* hexagonal Mg2InSbTe2 in P6_3mc, hexagonal: G0W0@r²SCAN (with r²SCAN's spin-orbit coupling added) calculated lowest direct G₀W₀ quasiparticle gap including SOC 1.38 eV, calculated direct QP gap minus fundamental QP gap (G_0W_0, SOC included) 0.00 eV
* Nd2CdTe4 in Fd-3m: HSE06 (remark: 4f levels left out) calculated bandgap energy 0.49 eV